Formula, Symmetry, Case, Functional, Remark, Result
orthorhombic CsRbLi₂Cd₂Te₄, "C222, #21", -, LDA, -, harmonic mean of the directional hole effective masses 0.343 m₀
monoclinic C₄Cl₆Ge₂O₄Ru, "P2₁/c, #14", -, optB88-vdW, doubtful, harmonic mean of the directional hole effective masses 4.223 m₀
rhombohedral Ag₂TaNbO₆, "R3, #146", -, GGA-PBEsol, -, harmonic mean of the directional hole effective masses 1.676 m₀
LaLiCdAs2, P3m1, "+1.5% biaxial strain in the (0001) plane, other dimensions held", GGA-PBEsol, -, "harmonic mean of the directional hole effective masses 0.229 m₀; elastic strain energy 4.489 meV/atom; average in-plane normal stress (+ tensile, − compressive) 2.056 GPa"
orthorhombic C₅H₁₀CdN₄O₄S₂, "P2₁2₁2₁, #19", -, mTASK, -, harmonic mean of the directional hole effective masses 6.380 m₀
monoclinic C₂₄H₂₈N₂O₄, "C2/c, #15", at 3 GPa, SCC-DFTB+LJ (tight binding), -, harmonic mean of the directional hole effective masses 3.344 m₀
tetragonal PbMgPF, "P4/nmm, #129", -, LDA (VWN), -, harmonic mean of the directional hole effective masses 0.944 m₀
monoclinic Li₂BaSnSTeSe₂, "Cm, #8", -, GGA-PBEsol, -, harmonic mean of the directional hole effective masses 0.711 m₀